First-principles data

At the r2SCAN level, F trapped at a vacancy in Zr (P63/mmc) (F next to 5 Zr, including the vacancy's formation, F taken from F2 gas) (remark: not checked against measurements) shows a solution energy (without zero-point energy) of -2.50 eV and a solution energy (with zero-point energy) of -2.48 eV.
According to HSE06 on r²SCAN geometries, amorphous Si2N2O with one added Ti atom (charge 0, mean over cells' lowest sites) (remark: not checked against measurements; a learned potential made the glass; the guest binds to a flaw of the glass in some cells; the glass settled further in some cells) has a solution energy (against a free Ti atom) of -4.67 eV.